Computed values

## rutile SnO2 (P42/mnm), In on Sn's site next to In on Sn's site, charge -1, spin 1/2, about Cs symmetry, nucleus: Sn with 6 O at 2.03 to 2.07 Å, 4.68 Å from the atom with the most spin
PBEsol on HSE06 geometries results
remark: the isotropic part lacks core polarization
Fermi contact term of the ¹¹⁹Sn hyperfine interaction: 35.9 MHz
anisotropic part (A∥ − a)/2 of the ¹¹⁹Sn hyperfine interaction: 0.42 MHz

## α-quartz SiO2 (P3221), Al on Si's site next to Sn on Si's site, charge 0, spin 1/2, about C1 symmetry, nucleus: O with 1 Al at 1.82 Å and 1 Sn at 1.98 Å, with the most spin
r²SCAN on HSE06 geometries results
remark: HSE06, which gave the structure, may spread the hole too far; in a test radical the isotropic part was over 25% off the all-electron value
¹⁷O isotropic hyperfine coupling constant: -70.1 MHz
electron–nuclear dipolar coupling constant T for ¹⁷O (A∥ = A_iso + 2T): -95.7 MHz

## (CH3)2NNH2(ads) → CH3N(CH2)NH2(ads) + H(ads) on Rh(111) with 1.3 nm⁻² of preadsorbed hexafluoroacetylacetonate, 1.57 nm² cell, hfac: hexafluoroacetylacetonate
r²SCAN+rVV10//rev-vdW-DF2 results
remark: the same calculation in rev-vdW-DF2 missed its lab check on clean surfaces' barriers; the slab's lower magnetic state isn't used
activation energy from the adsorbed reactant: 0.65 eV

## Mo (Im-3m), (100) cleavage through a layer of substitutional V on Mo sites, V areal density 2.52 nm⁻², i.e. 1 per 4 in-plane primitive cells, uncharged cell, interlayer spacing 1.58 Å at the cut
r²SCAN+rVV10 on r²SCAN geometries results
remark: not checked against measurements; r2SCAN probably overstates the clean faces' magnetism
Griffith work of fracture after relaxation (both fracture surfaces together): 7.48 J/m^2

## zinc blende AlN with Mg on 6.25% of the cation sites and Mo on 2.08% of the cation sites, stress-free, one quasi-random Al44Mg3MoN48 cell
r²SCAN+rVV10 results
remark: the same calculation in HSE06 missed its lab check
calculated band gap (counting any defect levels): 1.72 eV

## amorphous oxide of In and Zn in the atomic ratio 1:1, O atom (neighbours Zn at 1.94 Å (which has 4 O), Zn at 2.04 Å (4 O), In at 2.17 Å (6 O), In at 2.45 Å (4 O); 3.85 Å from the defect) at an O vacancy (charge 0; the missing O was bonded to 1 In and 2 Zn; nearest metals Zn at 1.7 Å, In at 1.8 Å, Zn at 2.3 Å, Zn at 3.4 Å and Zn at 3.5 Å)
LAK ΔSCF on r²SCAN geometries results
remark: not checked against measurements; a learned potential made the glass; the structure isn't a minimum in HSE06
ΔEB(O 1s) with respect to the pristine-film O average: -0.43 eV

## ligand-exchange intermediate for MoO2F2(g) + TiCl4(g) → MoO2ClF(g) + TiCl3F(g), on the singlet surface, new bonds made with the old ones still present
PW6B95-D3(BJ)//ωB97X-D3(BJ) results
remark: not checked against measurements
298 K enthalpy referenced to the isolated reactants: -19.8 kJ mol⁻¹

## freestanding HfO2 membrane with (001) faces and 2 cation layers, derived from the tetragonal P42/nmc polymorph, 2 adsorbed H2O per face per 25 Å² surface unit cell, indices based on a 3.6 × 3.6 × 5.2 Å unit cell
LDA on r²SCAN+rVV10 geometries results
remark: not checked against measurements; it may have no barrier to the lower form; only metastable
relative energy ΔE taking the bulk m-phase (P21/c) and isolated H2O at 0 K as zero: -275.4 meV per cation

## substitutional Li on the Ti site in amorphous TiB2, unweighted average over sites
PBEsol on r²SCAN geometries results
remark: not checked against measurements; a learned potential made the glass; sites were chosen for an easy hop of the host's atom
dopant–vacancy pair binding energy, adjacent Ti vacancy, positive if attractive: 0.01 eV

## gaseous Ge(NHMe)(NEtMe), name: (ethylmethylamido)(methylamido)germanium
binary-encounter-Bethe (BEB) theory on G0W0 levels//ωB97X-D3(BJ) results
remark: this method missed its lab check
peak electron-impact total ionization cross section (TICS): 21.2 Å²

## amorphous In-Zn oxide (In:Zn = 1:3), Zn atom (bonded to 4 O; 3.42 Å from the defect) at an O vacancy (charge 0; the missing O was bonded to 2 In and 1 Zn; nearest metals In at 2.0 Å, In at 2.1 Å, Zn at 2.6 Å, Zn at 2.8 Å and Zn at 3.4 Å)
r2SCAN results
remark: not checked against measurements; a learned potential made the glass; it may ionize in a larger cell; with the core hole its sign may differ
ΔEB(Zn 1s, initial state) with respect to the pristine-film Zn average: -0.06 eV
initial-state Zn 1s core-level binding energy shift relative to the same atom in the defect-free structure: 0.01 eV

## Pd in place of one Si atom 4.5 Å below the Si-terminated IrSi(011) surface, axes b < a < c
r²SCAN+rVV10 on rescaled rev-vdW-DF2 geometries results
remark: the same calculation in rev-vdW-DF2 missed its lab check on pure metals; a whole plane shifted sideways, so it may depend on the slab's size
reaction energy ΔE for host + Pd(s) → Pd-substituted host + Si(s): 3.32 eV

## reaction Cu(acac)* → Cu(CH3C(O)CHC(CH2)O)* + H* on Al/Cu-terminated θ-CuAl2(101), acac: acetylacetonate
harmonic transition-state theory on RPBE//rev-vdW-DF2 results
log10 of the forward rate coefficient in s⁻¹ at 200 °C: -3.1
log10 of the forward rate coefficient in s⁻¹ at 300 °C: -0.6
log10 of the forward rate coefficient in s⁻¹ at 400 °C: 1.3

## otherwise uncovered (10-10) surface of InN, reaction H* + H* → H2(g) (recombinative desorption) at two bonded surface atoms (In-H and N-H), in-plane supercell area 1.61 nm²
transition-state theory on RPBE//r²SCAN+rVV10 results
remark: r2SCAN+rVV10 missed its lab check on barriers
log10 k (k in s⁻¹) at 400 °C: -3.4
log10 k (k in s⁻¹) at 550 °C: -0.3
log10 k (k in s⁻¹) at 700 °C: 1.8

## bimolecular surface step RuCl(CO)3(ad) + Al(CH3CH(CH2)CH3)3Cl(ad) → Ru(CH3CH(CH2)CH3)Cl(CO)3(ad) + Al(CH3CH(CH2)CH3)2Cl(ad) on the Al/Ru-terminated (110) facet of RuAl
r²SCAN+rVV10//rev-vdW-DF2 results
remark: the same calculation in rev-vdW-DF2 missed its lab check; a much lower path may exist; the slab's lower magnetic state isn't used
Ea relative to separately adsorbed reactants: 2.17 eV

## bare anatase TiO2(101), ligand transfer O* + CF4 → O-CF3* + F*, which hands F to a top Ti atom (originally bonded to 5 O), 1.55 nm² cell
ωB97M-V//r²SCAN+rVV10 results
remark: not checked against measurements
energy barrier from the adsorbed state: 2.64 eV
ETS − E_separated reactants: 2.34 eV
activation energy of the reverse reaction: 3.69 eV
overall barrier height, max(Ej − Ei) for state j after state i: 2.64 eV

## structurally amorphous Ti48Si12O40, melt-quenched, static structure
r²SCAN + Kubo-Greenwood on PBEsol geometries results
remark: this method missed its lab check on glasses; the true value may be far higher, owing to localization; a learned potential made the glass
electrical resistivity in the T → 0 limit: 334 micro-ohm cm

## amorphous 2:3:1 indium-gallium-zinc oxide, O atom (bonded to 1 In, 1 Ga and 1 Zn; 3.17 Å from the defect) at an O vacancy (charge 0; the missing O was bonded to 2 In and 2 Ga; nearest metals Ga at 1.7 Å, In at 1.9 Å, Ga at 2.6 Å, In at 2.7 Å and Ga at 3.6 Å)
r2SCAN results
remark: such values missed their lab check; a learned potential made the glass
oxygen-17 quadrupolar coupling C_Q: 5.64 MHz
quadrupolar asymmetry parameter ηQ: 0.23

## Si(100)-(2×1), with one H on each dimer atom, etch step (*Si)2(*SiH)SiF + HF(g) + H2O(g) → (*Si)2SiF2 + *SiH2 + H2O(g) (HF breaking the Si-Si dimer bond, with H2O as the proton's relay; doped with As; As in place of a subsurface Si, two bonds from the site), 1.18 nm² cell
rev-vdW-DF2//r²SCAN+rVV10 results
remark: not checked against measurements; a state is metallic, and so sensitive to the k-mesh
co-adsorption energy of the two reactant molecules (negative if bound): -0.88 eV

## amorphous In-Ga-Zn oxide (In:Ga:Zn = 1:3:6), Ga atom (neighbours O at 1.80, 1.84 and 1.91 Å; H at 1.60 Å; nearest metal Zn at 2.72 Å; 1.6 Å from the defect) at an O vacancy holding two H (charge 0; as two H on metals; the missing O was bonded to 2 Ga and 1 Zn; nearest metals Ga at 1.8 Å, Ga at 1.9 Å, Zn at 2.5 Å, Ga at 2.6 Å and Zn at 3.2 Å)
r2SCAN results
remark: such values missed their lab check; a learned potential made the glass
C_Q (e²qQ/h) of ⁷¹Ga: 15.4 MHz
quadrupolar asymmetry parameter ηQ: 0.81

## vacancy-compensated Sr-doped Pca2₁ Hf0.5Zr0.5O2, Sr on 6.25% of cation sites and vacancies on 3.12% of O sites, on a (001) polar-phase template at 0% epitaxial strain, in its own energetically favored orientation, one Hf15Zr15Sr2O62 quasirandom configuration
PBEsol results
remark: not checked against measurements
shortest axis of the pseudocubic unit cell: 5.040 Å
intermediate edge length of the pseudocubic cell: 5.107 Å
length of the longest pseudocubic cell edge: 5.266 Å

## non-polar orthorhombic (Pbcn) HfO2 with S on 3.12% of the anion sites, unstrained Hf32O62S2 supercell
HSE06 on r²SCAN+rVV10 geometries results
remark: not checked against measurements
HOMO energy relative to the polar Pca2_1 phase, anion-aligned: -0.42 eV
CBO with respect to the polar Pca21 phase, aligned at the anions: 0.18 eV

## Mg at the coincidence interface of Ir(111) with N-terminated TiN(111), one solute atom per 1.02 nm², matched at 16:13 surface cells, rotated by 13.9°, TiN strained by 0.8% and 0.8%
RPBE results
remark: the same calculation in r2SCAN missed its lab check; an idealized interface, with no sites tried inside the TiN
Δ(2γ_int) per solute atom in the Rice-Wang model, solute on the TiN fracture surface (negative = embrittling): 0.04 eV

## SiMe3(NMe2) adsorbed on hydroxylated monoclinic ZrO2(001), with 7.5 bridging OH per nm², coverage 0.93 per nm², intact
HSE06-D3//r²SCAN+rVV10 results
remark: not checked against measurements
adsorbate binding energy Eb (more negative = stronger binding): -1.06 eV

## wurtzite AlN (P63mc), substitutional rhenium impurity at the aluminum site, charge -1, spin 5/2, about C3v symmetry, nucleus: N with 4 Al at 1.89 to 1.90 Å, 3.26 Å from the atom with the most spin
r²SCAN on HSE06 geometries results
quadrupolar coupling constant CQ for nitrogen-14: -0.09 MHz
N↑ − N↓ in the atom's Voronoi cell: 0.025 electrons

## Ir(hfac)(CO)2 adsorbed on Ir(111) precovered with 15.5 Zn per nm², 1.61 nm² cell, hfac: hexafluoroacetylacetonate
rev-vdW-DF2 results
max. C-F bond length (adsorbate): 1.37 Å

## extra Co atom in H-free amorphous silicon oxycarbide with 9% C, charge -1, Fermi level at the gap centre, ⟨lowest-energy site⟩ averaged over the simulation cells
HSE06 on r²SCAN geometries results
remark: not checked against measurements; the glass is a bond-switching model
solution energy with a gas-phase Co atom as reference: -0.44 eV

## an O vacancy with added 2 F near the interface of amorphous ZrO2 on amorphous Al2O3, 0.1 Å into the amorphous Al2O3 from interface 1
r2SCAN results
remark: one site in one model; the defect moves or rebonds away from this site; a lower structure may be missing; a nearby site is lower; a lower state of another sort isn't counted; includes a wider rearrangement of the stack; its depth differs with its charge; not checked against measurements
passivation energy gain relative to 2 free F atoms (positive = bound), for charge +2 both with and without the added atoms: 4.63 eV

## sinoite (Si2N2O), defect pair of a substitutional boron impurity at the silicon site and a substitutional boron impurity at the silicon site, charge -1, spin 1/2, about C1 symmetry, nucleus: B with 1 O at 1.47 Å and 3 N at 1.55 to 1.69 Å, part of the defect, 1.69 Å from the atom with the most spin
PBEsol on HSE06 geometries results
a_iso(¹¹B): -13.0 MHz
b(¹¹B) (A∥ = a + 2b): 1.62 MHz
CQ(¹¹B): 0.62 MHz
N↑ − N↓ in the atom's Voronoi cell: -0.008 electrons

## am-In2O3, O atom (bonded to 4 In; 3.61 Å from the defect) at interstitial H (charge +1; as a hydroxyl; nearest metals In at 2.4 Å, In at 2.7 Å, In at 2.8 Å, In at 2.9 Å and In at 3.7 Å)
r2SCAN results
remark: not checked against measurements; a learned potential made the glass; without the cell's charged background, about 0.2 eV higher per unit of positive charge; with the core hole its sign may differ
ΔEB(O 1s, initial state) with respect to the pristine-film O average: 0.60 eV
initial-state O 1s core-level binding energy shift relative to the same atom in the defect-free structure: 0.10 eV

## Pd2In (Pnma), (010) top surface, current in that plane and perpendicular to [100], single crystal with fully diffuse surfaces
r²SCAN + a Boltzmann size-effect model results
remark: not checked against measurements; its bulk resistivity comes from a calculation that missed its lab check
295 K resistivity of a square nanowire, 5 nm × 5 nm cross-section: 19.7 micro-ohm cm
295 K resistivity of a square nanowire, 10 nm × 10 nm cross-section: 13.5 micro-ohm cm
295 K resistivity of a square nanowire, 20 nm × 20 nm cross-section: 10.3 micro-ohm cm

## bare In0.5Ga0.5As(110), etch step *InF + HF(g) → *InF-F + H (on 1 As) (HF splitting its H-F bond; once the site has reacted with 1 HF), 1.46 nm² cell
HSE06-D3(BJ)//r²SCAN+rVV10 results
remark: not checked against measurements; a higher saddle may lie on the way; the alloy is an ordered stand-in; the saddle covers only a later part of the step
activation energy Ea with respect to the adsorbed reactant state: 1.12 eV
energy of the transition state with respect to the infinitely separated reactants: -0.01 eV